Calculated properties

Crystal & Space group & System & Theory & Remark & Average outward displacement of the defect's nearest neighbors [Å] & Displacement d$_{max}$ of the most displaced host atom [Å] \\
\hline
In2 La1 Pd9 & P4/mmm & neutral vacant palladium site (site 2 of 4), 24-atom supercell & DFT (r2SCAN) & - & -0.033 & 0.058 \\
Mo2 Re1 Te8 V1 & Imm2 & neutral rhenium-on-molybdenum antisite, 24-atom supercell & r2SCAN+rVV10 & doubtful & -0.027 & 0.105 \\